Calculated properties

- a-InGaZnO4 (low density, 5.53 g/cc), In atom (bonded to 5 O; 2.58 Å from the defect) at interstitial H (charge +1; as a hydroxyl; nearest metals In at 2.6 Å, In at 2.6 Å, In at 2.7 Å, Ga at 2.8 Å and Ga at 2.8 Å): HSE06 on r2SCAN geometries (remark: such values missed their lab check, which had only other elements; a learned potential made the glass; includes a lasting rearrangement of the glass) indium-115 quadrupolar coupling C_Q 341 MHz